[MACE-MPA-0 (machine-learned potential)] ZrRhCo4 in F-43m: V/N = 13.1 Å3/atom